First-principles data

an O vacancy with 2 N in place of 2 O beside it near the interface of orthorhombic Hf0.5Zr0.5O2(100) on amorphous Al2O3, 0.0 Å into the amorphous Al2O3 from interface 1 by r²SCAN (remark: one site in one model; the glass itself may hold the carrier; involves a charge at which two N have bonded as N2 or its anion; the defect moves or rebonds away from this site; a nearby site is lower; a lower state of another sort isn't counted; includes a wider rearrangement of the stack; its depth differs with its charge; the same calculation in HSE06 missed its lab check) => position of the +6/+4 level above the valence-band top of orthorhombic Hf0.5Zr0.5O2 0.93 eV